Calculated properties

bare Ru(101̄0) slab, reaction Ru(EtCp)2 → C14H17Ru* + H* (by C-H scission; Ru(EtCp)2 = bis(ethylcyclopentadienyl)ruthenium) at a full inhibitor layer of aniline (bound by aniline → C6H6N* + ½ H2; 3.3 per nm²), 0.92 nm² of surface per supercell by r²SCAN+rVV10 (remark: r2SCAN+rVV10's magnetism here may be an artefact; the inhibitors move aside, over an unknown barrier) => reacting C-H distance at the transition state 1.53 Å, reacting H-Ru distance at the transition state 1.71 Å, reacting C-Ru distance at the transition state 2.32 Å